Computed values

Formula	Symmetry	System	Theory	Remark	Result
strontium palladium phosphide SrPdP	P213	Ag replacing Pd (AgPd), 1 out of 8	DFT-PBEsol	-	electronic density of states near the Fermi level (within about 0.4 eV) 0.365 states/eV per atom
Ni8Al intermetallic	I4/mmm	-	HISS	-	electronic density of states near the Fermi level (within about 0.2 eV) 0.195 states/eV per atom; spin polarization near the Fermi level 1.45 %; maximum local spin moment 0.769 μB
Y2PdAg intermetallic	P4/mmm	(110) facet, slab thickness = 19.8 Å	r2SCAN+rVV10	-	work function φ 3.33 eV
ZnCd5S4Se2	Cm	neutral vacancy on the Cd sublattice (VCd) (site 2 of 5), 24-atom cell, μi = μi(pure element)	DFT-PBEsol	doubtful	E_form 3.52 eV
Ti3Zr2C2N3	C2/m	(100) surface, 4.5 Å film	DFT-PBEsol	-	theoretical band gap 0.00 eV
sodium thallium manganese chloride NaTl2MnCl6	I4/m	neutral Tl self-interstitial (Tl_i), 30-atom cell, μi = μi(pure element)	r2SCAN+rVV10	-	E_form -0.11 eV
SrPbAl2O6	Fm-3m	-	RPA@r2SCAN	doubtful: the cell and its end members may not have kept one structure	mixing energy relative to SrAlO3 and PbAlO3 in the Pm-3m structure -11.44 meV atom⁻¹
Sn4Zn4PNAs6	P1	-	PET-OMat-S (machine-learned potential)	-	E_f -0.12 eV/atom
(100) Al3Ga2As3Sb2 surface	Imm2	slab thickness = 8.3 Å	DFT-PBEsol	-	E_vac − E_CBM 4.20 eV
IrCo intermetallic	P-3m1	(10-11) facet, slab thickness = 6.6 Å	DFT (r2SCAN)	-	work function φ 4.59 eV
calcium manganese nickel oxide Ca3MnNiO6	R-3c	neutral O self-interstitial (O_i), 44-atom cell, μi = μi(pure element)	DFT (r2SCAN)	not the ground state	E_form 1.36 eV
sodium lithium silver chloride NaLiAg4Cl6	Cmmm	-	DD-r2SCANH	-	theoretical band gap 3.69 eV
zinc vanadium aluminum oxide ZnVAlO4	Imma	neutral Al on the Zn site (Al_Zn), 28-atom cell, μi = μi(pure element)	SOGGA	doubtful: it includes the strain energy of another functional's geometry	E_form -2.13 eV
ZnGa4Al5 intermetallic	P-1	Ge replacing Ga (GeGa) (site 2 of 2), 1 out of 20	DFT (r2SCAN)	-	electronic density of states near the Fermi level (within about 0.4 eV) 0.340 states/eV per atom
RbCrF6	R-3	(11-20) surface, 3.8 Å film	MACE-MPA-0+D3(BJ) (machine-learned potential)	doubtful	surface energy γ 0.20 J/m^2
Sc2FeAg intermetallic	P4/mmm	(110) facet, slab thickness = 8.8 Å	DFT (LDA)	doubtful	electronic density of states near the Fermi level (within about 0.2 eV) 1.006 states/eV per atom
ordered InAs0.4Sb0.6	R-3m	-	DFT (LDA)	-	electronic density of states near the Fermi level (within about 0.2 eV) 0.555 states/eV per atom
titanium vanadium molybdenum carbide Ti6VMoC4	R3m	neutral vanadium self-interstitial, 24-atom cell, μi = μi(pure element)	DFT (LDA)	doubtful: it includes the strain energy of another functional's geometry	E_form 3.05 eV
sigma-dinickel diphosphate	P21/c	neutral vacancy on the Ni sublattice (VNi), 44-atom host supercell	hybrid DFT (HSE06)	not the ground state	theoretical energy gap between occupied and unoccupied states 0.478 eV; total spin magnetic moment of the cell 16 μB; maximum local spin moment 2.171 μB
strontium copper antimonide SrCuSb	P63/mmc	(11-20) facet, slab thickness = 4.5 Å	DFT (r2SCAN)	-	ionization potential (IP) 3.94 eV
YScAgCu intermetallic	F-43m	-	DFT (r2SCAN)	-	atomic volume 20.5 Å³ per atom
molybdenum mononitride (MoN)	P3m1	In replacing Mo (InMo), 1 out of 18	DFT-PBEsol	-	electronic density of states near the Fermi level (within about 0.4 eV) 0.535 states/eV per atom
CrRu2Co	P4/mmm	neutral Ru-on-Co antisite, 32-atom cell, from the pure elements	DFT-PBEsol	-	E_form 0.31 eV
silver copper indium selenide AgCuIn2Se4	I-42m	(100) facet, slab thickness = 8.9 Å	r2SCAN+D3(BJ)	-	E_vac − E_CBM 5.14 eV
Sc6NiZn5 intermetallic	Cmmm	(010) facet, slab thickness = 6.9 Å	hybrid DFT (HSE06)	-	theoretical band gap 0.00 eV
IrNiSe4	C2/m	neutral Se vacancy (next to 2 Ir and 1 Ni), 36-atom cell	rev-vdW-DF2	-	electronic density of states near the Fermi level (within about 0.4 eV) 0.461 states/eV per atom
scandium iridium phosphide Sc2Ir5P2	P4/mmm	Pt replacing Ir (PtIr) (14-fold site), 1 out of 20	r2SCAN+SOC	doubtful: it includes the strain energy of another functional's geometry	substitutional energy -0.64 eV
Sc3Zr intermetallic	P-6m2	(11-20) facet, slab thickness = 9.8 Å	HISS	-	theoretical band gap 0.00 eV
Ti2CoCu	P4mm	(110) surface, 4.3 Å film	DFT-PBEsol	-	surface energy γ 1.95 J/m^2
strontium molybdenum nickel phosphide SrMoNiP2	I-4m2	(100) facet, slab thickness = 7.8 Å	DFT (r2SCAN)	-	surface energy γ 1.41 J/m^2
lanthanum lutetium oxide La3LuO6	Pm	neutral vacancy on the La sublattice (VLa) (site 2 of 3), 30-atom host supercell	r2SCAN+D3(BJ)	-	maximum local spin moment 0.655 μB
TiTaMoIr intermetallic	F-43m	(110) facet, slab thickness = 4.4 Å	DFT (r2SCAN)	-	work function φ 4.40 eV